compound	case	observed	theory	electron effective mass [m_e]
anatase (titanium(IV) oxide)	-	electron mass = 1 m_e (anatase, single crystal)	PBEsol	0.56
akimotoite (magnesium metasilicate)	-1% biaxial strain in the (0001) plane	-	PBE	0.39